Calculated properties

When MnCuBaS3 (Cmcm) is calculated with HSE06, the calculated electronic band gap is 0.00 eV. We ran r2SCAN shifted to the HSE06 gap on Pb2CuP2O8 (C2/m) and found that its n at 589 nm along the indicatrix axis 11° from the crystallographic c axis is 1.79, its real part of the refractive index at 589 nm with the electric field 26° off the a axis is 1.84 and its nb(589 nm) is 1.88.